β-Si3N4(0001) with 6.0 NH2/nm² and 6.0 NH/nm², band of the rock of NH2 bonded to Si (3 modes per cell) at the reacting site after the step N-H* + Hf(MeCp)2Me(OMe) → N-Hf(MeCp)2(OMe)* + CH4, cell area 1.5 nm²
functional: rev-vdW-DF2
remark: not checked against measurements; the product may have lower forms
infrared intensity (per cell, field normal to the surface): 2.9 km/mol

SiO2(101) (α-cristobalite, 4.9 single silanols/nm²), band of the Si-O stretch of OH bonded to Si (mixed with the motion of the slab's own bonds; bend of OH bonded to Si; 2 modes per cell) at the reacting site before the step O-SiMe3* + GaMe3 → O-GaMe2* + SiMe4 (earlier: SiMe3(NMe2) binds at O-H and loses NMe2 as HNMe2), cell area 1.6 nm²
functional: rev-vdW-DF2
remark: not checked against measurements
infrared intensity (per cell, field normal to the surface): 2.6 km/mol

a-InGaZnO4 with 6.9 surface OH sites per nm², band of the bend of OH bonded to Ga and In (one mode per cell) at the reacting site before the step O-H* + ZnEt2 → O-ZnEt* + C2H6, cell area 1.2 nm²
functional: GGA-PBEsol
remark: not checked against measurements; one small patch, and a learned potential made the glass; rough, from few k-points
infrared intensity (per cell, summed over both in-plane directions): 140 km/mol

otherwise H-covered Si(110), band of the umbrella of GeH3 bonded to Ge (mixed with the umbrella of GeH3 bonded to Si; one mode per cell) at the reacting site after the step Ge2H6(g) → GeH3* + GeH3* (at two bonded surface atoms (bare Si and bare Ge)), 1.3 nm² cell
functional: GGA-PBEsol
remark: not checked against measurements; the product may have lower forms; rough, from few k-points
infrared intensity (per cell, summed over both in-plane directions): 340 km/mol

Ru(0001)-(2×2)-O (hcp hollow, 1/4 ML), band of the skeletal bend at N bonded to two C and two Ru (the higher in wavenumber of 2 such; one mode per cell) at the reacting site after the step SiMe3(NMe2) → SiMe3* + NMe2*, cell area 1.0 nm²
functional: r2SCAN+rVV10
remark: not checked against measurements; the product may have lower forms
infrared intensity (per cell, field normal to the surface): 0.0 km/mol

hydroxylated hexagonal La2O3(0001) surface with 10.0 OH/nm², band of the Mo-O stretch of O bonded to Mo (one mode per cell) at the reacting site after the step O-H* + MoO2Cl2 → O-MoO2Cl* + HCl, cell area 1.2 nm²
functional: r2SCAN+rVV10
remark: not checked against measurements; one of several forms of this termination; the product may have lower forms
infrared intensity (per cell, field normal to the surface): 42 km/mol

Mo(110) (clean), band of the C-H stretch of CH3 bonded to Ga and Mo (the higher in wavenumber of 2 such; one mode per cell) at the reacting site after the step GaMe3 → GaMe2* + Me*, cell area 1.1 nm²
functional: GGA-PBEsol
remark: not checked against measurements; the product may have lower forms
infrared intensity (per cell, field normal to the surface): 1.2 km/mol

hydroxylated m-HfO2(-111) surface (OH coverage: 2.3 nm⁻² terminal, 2.3 nm⁻² bridging), band of the antisymmetric Hf-O stretch of O bonded to three Hf and Mo (mixed with the antisymmetric Mo-F stretch of F bonded to Hf and Mo; the lower in wavenumber of 2 such; one mode per cell) at the reacting site after the step O-H* + MoF6 → O-MoF5* + HF, cell area 1.3 nm²
functional: GGA-PBEsol
remark: not checked against measurements; other bonds also changed, which the equation doesn't show; the product may have lower forms; less sure, as it couples to atoms that were held; rough, from few k-points
infrared intensity (per cell, summed over both in-plane directions): 77 km/mol